DFT results

PtCoNi2B4 [Pm] by DFT (PBEsol) → mean distance between the platinum site and the 7 closest atoms 2.274 Å